Calculated properties

rhombohedral In2GaAl2P5 (indium gallium aluminum phosphide) [R3m] was studied in hybrid DFT (HSE06), where its calculated energy band gap equals 1.94 eV.